Calculated properties

Compound, Symmetry, System, Theory, Result
ordered Sn1.5Ge1.5N4, #146, "-2.4% equibiaxial strain in (0001), other strain components zero", PET-OMat-S (machine-learned potential), "strain energy per atom 13.24 meV/atom; average in-plane normal stress (+ tensile, − compressive) -6.649 GPa"
WTi3N4, #164, -, LDA, formation enthalpy -1.60 eV per atom